Compound & Symmetry & Case & Method & Result \\
\hline
Zr2Ta2Au & I4/mmm & - & r2SCAN & density 12.54 g/cm³; mean distance to the nearest neighbour 2.914 Å; lattice constant a 3.382 Å; lattice constant c 17.16 Å; mean distance from the Au site to its 8 nearest neighbours 2.975 Å \\
Al$_{4}$PAsSb$_{2}$ & R3m & - & HSE06 & volume 25.4 Å³/atom \\
Rb$_{2}$HCl & P4/mmm & - & LDA & bulk modulus 19 GPa \\
hafnium diselenide (HfSe$_{2}$) & R$\bar{3}$m & pressure: 2 GPa & HSE06+D3 & change in volume -6.900 % \\